First-principles data

1. cubic CuInLa₂ in Fm-3m, no. 225: r²SCAN average net Bader charge per La atom 1.25 e, average net Bader charge per Cu atom -0.99 e, average net Bader charge per In atom -1.51 e
2. orthorhombic Pt₃Rh₂V in Fddd, no. 70: r²SCAN average net Bader charge per V atom 1.38 e, average net Bader charge per Rh atom 0.00 e, average net Bader charge per Pt atom -0.46 e
3. monoclinic ScTe₄Ti in P2/m, no. 10: r²SCAN+rVV10 average net Bader charge per Sc atom 1.62 e, average net Bader charge per Ti atom 1.50 e, average net Bader charge per Te atom -0.78 e
4. orthorhombic Bi₃Sn in Pmm2, no. 25: r²SCAN+rVV10 average net Bader charge per Sn atom 0.15 e, average net Bader charge per Bi atom -0.05 e
5. trigonal CsK₂O₈P₂Yb in P-3m1, no. 164: r²SCAN average net Bader charge per Cs atom 0.88 e, average net Bader charge per K atom 0.87 e, average net Bader charge per Yb atom 2.25 e, average net Bader charge per P atom 3.86 e, average net Bader charge per O atom -1.58 e
6. Y3CrS6 in Pnnm: r²SCAN average net Bader charge per Y atom 2.02 e, average net Bader charge per Cr atom 1.42 e, average net Bader charge per S atom -1.25 e
7. RbAcCr2O8 in P-3m1: r²SCAN average net Bader charge per Rb atom 0.91 e, average net Bader charge per Cr atom 2.21 e, average net Bader charge per Ac atom 2.43 e, average net Bader charge per O atom -0.97 e
8. tetragonal NbRh₅Si in P4/mmm, no. 123: r²SCAN average net Bader charge per Nb atom 1.51 e, average net Bader charge per Rh atom -0.49 e, average net Bader charge per Si atom 0.96 e
9. RbAgGa2Br8 in P-3: r²SCAN+rVV10 average net Bader charge per Rb atom 0.89 e, average net Bader charge per Ag atom 0.55 e, average net Bader charge per Ga atom 1.39 e, average net Bader charge per Br atom -0.53 e
10. tetragonal CaF₂HK in P4/mmm, no. 123: r²SCAN average net Bader charge per K atom 0.88 e, average net Bader charge per Ca atom 1.60 e, average net Bader charge per H atom -0.75 e, average net Bader charge per F atom -0.86 e
11. demicheleite-(Cl) (BiSCl) in Pnma: r²SCAN+rVV10 average net Bader charge per Bi atom 1.48 e, average net Bader charge per S atom -0.81 e, average net Bader charge per Cl atom -0.67 e
12. monoclinic Br₅SnTlZn in C2/c, no. 15: r²SCAN+rVV10 average net Bader charge per Tl atom 0.73 e, average net Bader charge per Zn atom 1.03 e, average net Bader charge per Sn atom 1.21 e, average net Bader charge per Br atom -0.60 e
13. orthorhombic S₃Tl₂ in Cmc2₁, no. 36: r²SCAN+rVV10 average net Bader charge per Tl atom 0.60 e, average net Bader charge per S atom -0.40 e
14. Sc3MgZr2 in P4/mmm: r²SCAN average net Bader charge per Sc atom 1.00 e, average net Bader charge per Mg atom -0.56 e, average net Bader charge per Zr atom -1.22 e
15. monoclinic Ag₂Ba₂S₃ in C2/m, no. 12: r²SCAN+rVV10 average net Bader charge per Ag atom 0.29 e, average net Bader charge per Ba atom 1.45 e, average net Bader charge per S atom -1.16 e
16. monoclinic C₆H₈AgBrN₂ in P2₁/c, no. 14: r²SCAN+rVV10 average net Bader charge per Ag atom 0.51 e, average net Bader charge per C atom 0.22 e, average net Bader charge per N atom -1.20 e, average net Bader charge per H atom 0.15 e, average net Bader charge per Br atom -0.64 e
17. orthorhombic O₃TiZn in Cmc2₁, no. 36: r²SCAN average net Bader charge per Zn atom 1.35 e, average net Bader charge per Ti atom 2.35 e, average net Bader charge per O atom -1.24 e
18. monoclinic H₂Hg₃K₂O₁₀V₂ in C2/m, no. 12: r²SCAN average net Bader charge per K atom 0.88 e, average net Bader charge per Hg atom 1.09 e, average net Bader charge per V atom 2.24 e, average net Bader charge per O atom -1.08 e, average net Bader charge per H atom 0.64 e
19. tetragonal Ga₄RhSr₂Zn₃ in P-4m2, no. 115: r²SCAN average net Bader charge per Sr atom 1.38 e, average net Bader charge per Rh atom -0.89 e, average net Bader charge per Zn atom -0.28 e, average net Bader charge per Ga atom -0.26 e
20. tetragonal Au₄CaLa₃ in I4/mmm, no. 139: r²SCAN average net Bader charge per Ca atom 1.38 e, average net Bader charge per La atom 1.51 e, average net Bader charge per Au atom -1.48 e
21. monoclinic AcBa₂NpS₆ in P2₁/c, no. 14: r²SCAN+rVV10 average net Bader charge per Ba atom 1.52 e, average net Bader charge per Ac atom 2.06 e, average net Bader charge per Np atom 2.08 e, average net Bader charge per S atom -1.20 e
22. SrPdZn2Al in Imm2: r²SCAN average net Bader charge per Sr atom 1.38 e, average net Bader charge per Pd atom -1.64 e, average net Bader charge per Zn atom -0.37 e, average net Bader charge per Al atom 1.00 e
23. monoclinic Al₂As₃Cs₃ in P2₁/m, no. 11: r²SCAN+rVV10 average net Bader charge per Cs atom 0.72 e, average net Bader charge per Al atom 1.99 e, average net Bader charge per As atom -2.04 e
24. Ag4MnSb2S6 in P21/c: r²SCAN average net Bader charge per Ag atom 0.39 e, average net Bader charge per Mn atom 1.30 e, average net Bader charge per Sb atom 1.21 e, average net Bader charge per S atom -0.88 e